[B2GP-PLYP-D3(BJ)//ωB97X-D3(BJ)] gas-phase dissociative electron attachment e⁻ + ZnH(SMe) → ZnH⁻ + SMe (remark: not checked against measurements): thermochemical threshold energy at 0 K = 2.60 eV
[PBEsol] Σ9 (114)[1-10] symmetric tilt grain boundary in diamond-cubic Si (remark: not checked against measurements; a lower structure may exist; may depend on the cell's size): grain boundary energy = 0.364 J/m²